Calculated properties

Formula; Space group; Theory; Result
Li₄Y₃Ge₄; Immm; DFT (r2SCAN); volume 18.8 Å³/atom
Zn7Sb2; R-3m; r²SCAN+rVV10; "mean absorption of a small sphere in water from 700 to 1350 nm 1.3 μm² per μm³; mean absorption of a small sphere in water from 400 to 700 nm 7.1 μm² per μm³"
Cs2KNaTe2; Cmcm; hybrid DFT (HSE06); theoretical band gap 2.48 eV
NH₄(Cl₂)Cl; P4/nmm; hybrid DFT (HSE06); theoretical least direct gap 3.69 eV